Calculated properties

Cs4Mg3Hg3Te8 (C2, #5) / r2SCAN+rVV10 / formation energy: -0.9 eV per atom
CdTiSnSe4Br2 (P3m1, #156) / r2SCAN+rVV10 / calculated band gap: 0.4 eV
TaWCr (Imma) / DFT-PBEsol / magnetic moment: 0.0 μB per atom
InSe2 (C2/m) / DFT-r2SCAN / electronic permittivity by r2SCAN: 9.26
PoTe (Fm-3m) / r2SCAN+rVV10 / volume: 34 Å³ per atom
ScAl13N14 (P3) / r2SCAN, for one domain at 0 K / size of the longitudinal piezoelectric coefficient d along c: 6.5 pC/N
FeBe2Si(211) surface (F-43m, #216) / DFT-r2SCAN (remark: perhaps lowered by a distortion) / surface energy: 1.2 J/m²
Hg5CdS6(33-1) surface (Cm, #8) / DFT-r2SCAN / surface energy: 0.3 J/m²
Mn2FeNiB2 (Fmm2, #42) / DFT-r2SCAN / shear modulus: 156 GPa / Young's modulus: 384 GPa
GaTiTaO6 (P4_2nm, #102) / DFT-HSE06 / calculated least direct gap: 3.56 eV / density: 6.84 g/cm³ / energy above competing phases: 34 meV/atom
Bi2O2Te (I4/mmm), (001) surface / r2SCAN+rVV10 / surface energy: 0.7 J/m²
Cs2LiTaO4(010) surface (Cmc2_1, #36) / DFT-r2SCAN / ionization energy: 4.3 eV
CuGaGe2P4 (I-42m, #121) / DFT-HSE06 / highest vibration at Γ, without the longitudinal shift, in HSE06: 399 cm⁻¹ / strength of the strongest infrared line in HSE06: 880 km/mol per formula unit / strength per volume of all the infrared lines in HSE06: 10.60 km/mol per Å³ / share of the strongest infrared line in the strength of all, in HSE06: 53 % / frequency of the strongest infrared line in HSE06: 377 cm⁻¹
Y2ZrN3 (P-3m1, #164) / DFT-r2SCAN / density: 6.33 g/cm³ / energy above competing phases: 6 meV/atom / cohesive energy: 6.69 eV/atom / states at Fermi level: 0.18 per eV per atom
AgCu2PSe4 (Pmn2_1, #31) / DFT-r2SCAN / bulk modulus: 64 GPa
alpha-SnSe / AMSET without the carriers' screening of phonons (r2SCAN's bands fitted to HSE06's, with spin-orbit coupling) / mobility of electrons at 600 K by AMSET: 97 cm²/(V s) / peak power factor with electrons at 600 K by AMSET: 26.1 μW/(cm K²) / Seebeck coefficient with 10¹⁹ electrons per cm³ at 600 K by AMSET: -274 μV/K / peak figure of merit with electrons at 600 K for an assumed lattice: 0.59 / mobility of electrons at 600 K by AMSET along the second-best axis: 115 cm²/(V s) / rate at which polar phonons scatter electrons in the pure crystal at 600 K: 73.6 per ps